Calculated properties

rev-vdW-DF2 gives the dissociation step *Zn(C2H5)F → *ZnF + *C2H5 on the (111) facet of Ir a Zn-C distance in the transition state (breaking bond) of 2.07 Å, a magnitude of the transition state's imaginary frequency (rigid slab) of 115 cm-1, a net Bader charge on the adsorbate in the transition state of -0.01 e and a zero-point correction to the forward barrier of -0.02 eV.